Calculated properties

With a hydrogen-like model (on r2SCAN+rVV10's band mass), we obtain for In on Ge's site in Ag2HgGeTe2S2 in C2 (remark: a hydrogen-like estimate) an acceptor transition level relative to the valence band maximum of 0.04 eV and a deepest defect transition level, from the nearer of the VBM and CBM of 0.04 eV.
With r2SCAN+rVV10, against HSE06's band edges, we obtain for an interstitial S atom (Sᵢ) in AgMg₂InSe₄ in Cm, No. 8 an acceptor transition level relative to the valence band maximum of 1.10 eV and a deepest defect transition level, from the nearer of the VBM and CBM of 0.06 eV.
With r2SCAN+rVV10, against HSE06's band edges, we obtain for Se-site Ge (Ge_Se) in β-InSe in P6₃/mmc, No. 194 an acceptor transition level relative to the valence band maximum of 0.68 eV, a deepest defect transition level, from the nearer of the VBM and CBM of 0.52 eV, a defect emission peak energy of 0.43 eV and a defect capture barrier Eb (classical) of 0.18 eV.
With a hydrogen-like model (on r2SCAN's band mass), we obtain for Al on Sn's site in Cd2SnSiP4 in I-4 (remark: a hydrogen-like estimate) an acceptor transition level relative to the valence band maximum of 0.03 eV and a deepest defect transition level, from the nearer of the VBM and CBM of 0.03 eV.
Calculations on interstitial F in Sc3RhO6 in R-3 with r2SCAN, against HSE06's band edges yield an acceptor transition level relative to the valence band maximum of 0.81 eV and a deepest defect transition level, from the nearer of the VBM and CBM of 0.81 eV.
Calculations on Se-site As (As_Se) in ordered CuInSe₀.₅S₁.₅ in C2, No. 5 with a hydrogen-like model (on r2SCAN's band mass) (remark: a hydrogen-like estimate) yield an acceptor transition level relative to the valence band maximum of 0.05 eV and a deepest defect transition level, from the nearer of the VBM and CBM of 0.05 eV.
Calculations on Al-site Mg (Mg_Al) in ordered In₀.₅Al₀.₅P in P4̄m2, No. 115 with r2SCAN, against HSE06's band edges yield an acceptor transition level relative to the valence band maximum of 0.07 eV and a deepest defect transition level, from the nearer of the VBM and CBM of 0.07 eV.
Calculations on Cd-site Li (Li_Cd) in ordered CdSe₀.₂S₀.₈ in R3m, No. 160 with a hydrogen-like model (on r2SCAN+rVV10's band mass) (remark: a hydrogen-like estimate) yield an acceptor transition level relative to the valence band maximum of 0.14 eV and a deepest defect transition level, from the nearer of the VBM and CBM of 0.14 eV.